Simulation summary

Formula	System	Method	Shortest O-Ru distance (adsorbate O, surface Ru) [Å]	Intra-adsorbate O–C bond length [Å]	Intra-adsorbate C–H bond length [Å]
HCOO adsorbed on Ru(0001) precovered with 3.1 Me-amd per nm²	1.59 nm² cell, Me-amd: N,N'-dimethylacetamidinate	rev-vdW-DF2	2.15	1.26	1.11